DFT results

Crystal; Symmetry; System; Theory; Remark; Result; expt.
monoclinic S1 Se3 Sn2; Pc, no. 7; 2D sheet, number of layers: 1; optB88-vdW; doubtful; m_e* 0.33 m_0; -
rhombohedral Pd-Ni compound PdNi; R3̄m, no. 166; Cd on the Pd site (Cd_Pd), with 5.56% cadmium; DFT (PBE); -; "average DOS within approximately ±0.4 eV of the Fermi level 1.400 states/eV per atom; spin polarisation near the Fermi level -57.33 %; total magnetic moment per cell 16.96 μB; maximum local spin moment 0.837 μB"; -
alpha-germanium; -; (111) facet, 13.3 Å film with H-terminated surfaces; DFT (r2SCAN); -; CBM depth below vacuum 4.07 eV; -
CsRbI2; R-3m; -; MACE-MPA-0 (machine-learned potential); -; second-order elastic constant C44 6.74 GPa; -
monoclinic Ag1 P1 S1 Te1; Cc, no. 9; -; r2SCAN+D3(BJ); doubtful: it includes the strain energy of another functional's geometry; ΔH_f -0.04 eV/atom; -
monoclinic Ba2 Bi2 O2 Se3; C2/m, no. 12; (010) facet, film thickness 4.2 Å; DFT (PBE); -; E_vac − E_VBM 4.81 eV; -
GeBi2Te4; R-3m; sheet, 1 layer; DFT (PBE); -; CBM depth below vacuum 4.17 eV; -
B20 nickel monosilicide; P2₁3, no. 198; (001) facet, film thickness 9.0 Å; DFT (PBE); -; vacuum work function 4.72 eV; NiSi (Pnma): work function 4.82 eV
orthorhombic Ni-Cu-Sn compound Ni₂CuSn; Ama2, no. 40; (100) facet, film thickness 8.5 Å; SevenNet-0 (machine-learned potential); -; specific surface energy 1.09 J m⁻²; -
thortveitite-type manganese pyrovanadate; -; (010) facet, film thickness 8.5 Å; DFT-LDA; -; E_vac − E_VBM 5.03 eV; Mn2V2O7 (phase not stated): ionisation energy 5.5 eV (film, n-type, undoped, UPS)
trigonal indium gallium aluminum arsenide (InGaAlAs₃); P3m1, no. 156; (112̄0) facet, film thickness 8.1 Å; DFT-LDA; -; CBM depth below vacuum 4.27 eV; -
cubic Lu-Cu compound LuCu₅; F4̄3m, no. 216; Zn on the Cu site (Zn_Cu) (6-fold site), 1 out of 20; rev-vdW-DF2; -; average DOS within approximately ±0.4 eV of the Fermi level 0.463 states/eV per atom; -
monoclinic O7 Sc2 Si1 Ti1; Cm, no. 8; -; MS2; doubtful: it includes the strain energy of another functional's geometry; energy relative to the composition-weighted average of Sc₂Si₂O₇ and Sc₂Ti₂O₇ in their C2/m forms 12.78 meV per atom; -
double perovskite Ba₂MnMoO₆; Fm3̄m, no. 225; Rb on the Ba site (Rb_Ba), with 12.5% rubidium; DFT (r2SCAN); -; "average DOS within approximately ±0.4 eV of the Fermi level 0.135 states/eV per atom; total magnetic moment per cell 19 μB; maximum local spin moment 4.297 μB"; -
hexagonal Fe2 Se1 Te1; P6̄m2, no. 187; -; DFT (PBE); -; ΔH_f 0.01 eV/atom; -
TiSn2SiO8; P3m1; -; PBE+U; doubtful: the cell and its end members may not have kept one structure; energy relative to the composition-weighted average of TiSi₃O₈ and TiSn₃O₈ in their P3m1 forms 18.63 meV per atom; -
Ga4Al3As7; Cm; -; DFT (r2SCAN); -; "lattice parameter along the a axis 6.947 angstrom; cell length b 4.010 angstrom; cell parameter along the c axis 23.03 angstrom"; -
CdCl2; R-3m; sheet, 3 layers; r2SCAN+D3(BJ); -; cleavage energy 0.20 J m⁻²; -
PdTe2; P-3m1; under -1% of biaxial strain in the (0001) plane; r2SCAN+rVV10; -; average DOS within approximately ±0.4 eV of the Fermi level 0.450 states/eV per atom; -
trigonal S3 Se1 Zr2; P3m1, no. 156; neutral Se antisite on the S site (Se_S) (site 3 of 3), pure-element reservoirs, 24-atom supercell; DFT (r2SCAN); doubtful: it includes the strain energy of another functional's geometry; defect formation enthalpy ΔH_f 0.39 eV; -
cubic Mg-La-Hg compound MgLaHg₂; Fm3̄m, no. 225; -; DFT (PBE); -; "average DOS within approximately ±0.2 eV of the Fermi level 0.496 states/eV per atom; average v_F 7.150 10⁵ m/s"; -
monoclinic Cu2 S2 Se2 W1; P2, no. 3; 2D sheet, number of layers: 1; rSCAN; -; CBM depth below vacuum 4.08 eV; -
spinel ZnCo₂S₄; -; -; DFT (PBE); -; ΔH_f -0.51 eV/atom; -
2H-WS2; P63/mmc; Ta substituting for W, 1 in 8; MACE-MPA-0 (machine-learned potential); doubtful: it includes the strain energy of another functional's geometry; ΔE_sub -0.26 eV; -